Computed values

WC predicts that cubic CuV2Se4 [Fd-3m] has a magnetic moment per atom of 0.43 μB/atom.

PBE predicts that triclinic ordered Sn0.125Ge0.125Si0.75 [P1] (P1 order with 67% unlike pairs) has a configurational energy (Cm ordering taken as zero) of -0.785 meV atom⁻¹.

PET-OMat-S+D3(BJ) (machine-learned potential) predicts that trigonal In4TeSe2S [P3m1] (P3m1 order with 0% unlike pairs) has a volume per atom of 30.1 Å3/atom.

PBE+D3(BJ) gives CuI2 [P4/mmm] a ΔHf of -0.08 eV per atom.

MACE-MPA-0 (machine-learned potential) gives monoclinic Ag2CuO3 [C2/c] (+4.5% uniaxial strain along [100], other dimensions held) an E(ε) − E(0) of 14.55 meV atom⁻¹ and a uniaxial stress (tension positive) of 7.469 GPa.

PBE gives monoclinic SnSi3CGe3 [Cm] (-1.5% uniaxial strain along [010]) a volume per atom of 20.0 Å3/atom.

PBE0 predicts that Sn3GeTe4 [R3m] (-1.2% biaxial strain in the (10-10) plane) (remark: doubtful: the step to a band edge, which was taken from another method's bands, may not hold here) has a computed Eg^dir of 0.829 eV.

PBE0@PBE predicts that monoclinic ordered Hf0.4Zr0.6O2 [C2/m] (+4.5% shear strain between [001] and [010]) has a computed band gap Eg of 6.17 eV.

LDA gives Pb2HfNbO6 [P4/mmm] (-3% uniaxial strain along [100]) an electronic density of states near the Fermi level (within about 0.2 eV) of 0.339 states/eV per atom, an E(ε) − E(0) of 13.98 meV atom⁻¹ and a uniaxial stress (tension positive) of -11.68 GPa.

PBE predicts that rock-salt calcium selenide [Fm-3m] has a static dielectric constant ε0 of 12.5. In experiments on CaSe (Fm-3m), the static permittivity is 7.8.

PBEsol gives orthorhombic Pb4SSe2Te [Pmm2] (-4.5% biaxial strain in the (001) plane) a computed Eg^dir of 0.756 eV.

SevenNet-l3i5 (machine-learned potential) predicts that tetragonal Ba3TaTi2O9 [P4/mmm] (-4.5% uniaxial strain along [100]) has a volume per atom of 13.4 Å3/atom.

SCAN predicts that Li2CoGeO4 [P2/m] has a magnetic moment per atom of 0.38 μB/atom.

MACE-MPA-0 (machine-learned potential) predicts that orthorhombic AlCu [Cmmm] has a ΔHf of -0.05 eV per atom. Experimentally, AlCu (C2/m) has a formation enthalpy of -9.5 kcal/mol (298 K).

r²SCAN gives cubic strontium stannate [Pm-3m] (at 10 GPa) an electron effective mass m* of 0.25 mₑ.

PET-OMat-S (machine-learned potential) gives monoclinic ordered Zr0.25Ti1.75N [Cm] (-2% biaxial strain in the (001) plane) a volume per atom of 12.7 Å3/atom.

PET-MAD-S 1.6 (machine-learned potential) gives cubic Al3S4 [Fd-3m] (+1.12% shear strain between [001] and [110]) an E(ε) − E(0) of 0.331 meV atom⁻¹ and a τ of 0.514 GPa.

LDA+U predicts that rhombohedral K2CaC2O6 [R-3m] has a hole effective mass (harmonic mean over directions) of 2.034 mₑ.

rev-vdW-DF2 predicts that Bi3SbTe6 [R3m] has a volume per atom of 34.3 Å3/atom.

PBE predicts that trigonal ordered In0.5Ga0.5Sb [P3m1] (remark: doubtful) has an elastic tensor component C44 of 18.58 GPa, a Voigt-Reuss-Hill Poisson ratio ν_VRH of 0.261, a Vickers hardness (empirical model) of 3.398 GPa, a longitudinal sound speed in the polycrystalline material of 3.606 km/s, a vt (polycrystal) of 2.052 km/s and a Debye temperature from elastic wave velocities of 211.2 K.

PBE0@PBE predicts that a 2D slab of hafnium diselenide has an electron affinity of 4.31 eV.

r²SCAN predicts that rhombohedral CuBiTe2 [R-3m] has a volume per atom of 26.9 Å3/atom.

SevenNet-l3i5 (machine-learned potential) gives orthorhombic thallium metavanadate [Pbcm] (remark: without LO-TO splitting) a top zone-centre optical mode of 939 cm^-1.

LDA predicts that a 2D slab of Bi2Sb2Te3Se3 (-0.8% biaxial strain in its plane) has an IP of 5.29 eV.